Compound; Method; Remark; Result
a single Rh adatom at a B step (with a triangular microfacet), with Bi in every second site of its edge, of Rh(111); transition-state theory on r²SCAN+rVV10 with PBEsol's prefactor; "this method missed its lab check on barriers; the slab's magnetism may be an artefact; the added element's arrangement is assumed"; "rate per path of hopping on the terrace (25 °C) 1.6e+09 s⁻¹; rate per path of hopping on the terrace (100 °C) 6.8e+09 s⁻¹; rate per path of hopping on the terrace (250 °C) 3.5e+10 s⁻¹; rate per path of hopping on the terrace (400 °C) 8.7e+10 s⁻¹"
one In adatom at the A step of Ni(111), the step with a square microfacet; transition-state theory on RPBE; "the same calculation in r2SCAN+rVV10 missed its lab check on barriers; only a scale, as the barrier is under 3 kT"; "rate per path of hopping on the terrace (25 °C) 2.2e+11 s⁻¹; rate per path of hopping on the terrace (100 °C) 2.8e+11 s⁻¹; rate per path of hopping on the terrace (250 °C) 3.7e+11 s⁻¹; rate per path of hopping on the terrace (400 °C) 4.3e+11 s⁻¹"
isolated Cu adatom at the B-type step (triangular microfacet) on Mg(0001); transition-state theory on r²SCAN+rVV10; "this method missed its lab check on barriers; the adatom is metastable, as it's lower once it enters or rearranges the surface; only a scale, as the barrier is under 3 kT"; "rate per path of hopping on the terrace (25 °C) 7.1e+11 s⁻¹; rate per path of hopping on the terrace (100 °C) 8.8e+11 s⁻¹; rate per path of hopping on the terrace (250 °C) 1.1e+12 s⁻¹; rate per path of hopping on the terrace (400 °C) 1.3e+12 s⁻¹"
isolated Bi adatom at the B-type step (triangular microfacet) on Ag(111); transition-state theory on PBEsol with r²SCAN+rVV10's prefactor; "the same calculation in r2SCAN+rVV10 missed its lab check on barriers; only a scale, as the barrier is under 3 kT"; "rate per path of hopping on the terrace (25 °C) 2.4e+11 s⁻¹; rate per path of hopping on the terrace (100 °C) 3.4e+11 s⁻¹; rate per path of hopping on the terrace (250 °C) 4.9e+11 s⁻¹; rate per path of hopping on the terrace (400 °C) 5.9e+11 s⁻¹"
a single Co adatom at a B step (with a triangular microfacet) of Ir(111); transition-state theory on PBEsol with r²SCAN+rVV10's prefactor; the same calculation in r2SCAN+rVV10 missed its lab check on barriers; "rate per path of hopping on the terrace (25 °C) 1.3e+07 s⁻¹; rate per path of hopping on the terrace (100 °C) 1.5e+08 s⁻¹; rate per path of hopping on the terrace (250 °C) 2.3e+09 s⁻¹; rate per path of hopping on the terrace (400 °C) 1.1e+10 s⁻¹"
isolated Ir adatom at the B-type step (triangular microfacet) on Hf(0001); transition-state theory on RPBE with PBEsol's prefactor; "the same calculation in r2SCAN+rVV10 missed its lab check on barriers; the adatom is metastable, as it's lower once it enters or rearranges the surface"; "rate per path of hopping on the terrace (25 °C) 8.9e+06 s⁻¹; rate per path of hopping on the terrace (100 °C) 1.1e+08 s⁻¹; rate per path of hopping on the terrace (250 °C) 2e+09 s⁻¹; rate per path of hopping on the terrace (400 °C) 9.7e+09 s⁻¹"
isolated Pd adatom at the B-type step (triangular microfacet) on Ti(0001); transition-state theory on RPBE with PBEsol's prefactor; the same calculation in r2SCAN+rVV10 missed its lab check on barriers; "rate per path of hopping on the terrace (25 °C) 1e+10 s⁻¹; rate per path of hopping on the terrace (100 °C) 3e+10 s⁻¹; rate per path of hopping on the terrace (250 °C) 1e+11 s⁻¹"
isolated W adatom at the B-type step (triangular microfacet) on Cu(111); transition-state theory on r²SCAN+rVV10; "this method missed its lab check on barriers; the adatom is metastable, as it's lower once it enters or rearranges the surface; functionals disagree on its spin; only a scale, as the barrier is under 3 kT"; "rate per path of hopping on the terrace (25 °C) 6.8e+11 s⁻¹; rate per path of hopping on the terrace (100 °C) 7.4e+11 s⁻¹; rate per path of hopping on the terrace (250 °C) 8e+11 s⁻¹; rate per path of hopping on the terrace (400 °C) 8.5e+11 s⁻¹"
a single Au adatom at a B step (with a triangular microfacet) of Re(0001); transition-state theory on r²SCAN+rVV10; this method missed its lab check on barriers; "rate per path of hopping on the terrace (25 °C) 9.4e+08 s⁻¹; rate per path of hopping on the terrace (100 °C) 4e+09 s⁻¹; rate per path of hopping on the terrace (250 °C) 2.1e+10 s⁻¹; rate per path of hopping on the terrace (400 °C) 5.4e+10 s⁻¹"
isolated Rh adatom at the B-type step (triangular microfacet) on Au(111); transition-state theory on PBEsol with r²SCAN+rVV10's prefactor; "the same calculation in r2SCAN+rVV10 missed its lab check on barriers; the adatom is metastable, as it's lower once it enters or rearranges the surface; functionals disagree on its spin; only a scale, as the barrier is under 3 kT"; rate per path of hopping on the terrace (400 °C) 1.8e+11 s⁻¹
a single Ni adatom at a B step (with a triangular microfacet) of Al(111); transition-state theory on PBEsol with r²SCAN+rVV10's prefactor; "the same calculation in r2SCAN+rVV10 missed its lab check on barriers; the adatom is metastable, as it's lower once it enters or rearranges the surface"; "rate per path of hopping on the terrace (25 °C) 6.1e+09 s⁻¹; rate per path of hopping on the terrace (100 °C) 2.2e+10 s⁻¹; rate per path of hopping on the terrace (250 °C) 9.3e+10 s⁻¹"
one Au adatom at the A step of Pd(111), the step with a square microfacet; transition-state theory on RPBE with PBEsol's prefactor; "the same calculation in r2SCAN+rVV10 missed its lab check on barriers; the slab's magnetism may be an artefact"; "rate per path of hopping on the terrace (25 °C) 2.2e+10 s⁻¹; rate per path of hopping on the terrace (100 °C) 5e+10 s⁻¹"